Simulation summary

compound; space group; system; method; remark; result
Cd2Zn2SeTe3; R3m; (11-20) surface, 4.4 Å film; DFT-PBE; -; surface energy per unit area 0.2 J/m²
K2NaCl3; P-3m1; Se substituting for Cl (next to 6 K), 1 in 12; DFT (LDA); doubtful: it includes the strain energy of another functional's geometry; substitution energy 3.9 eV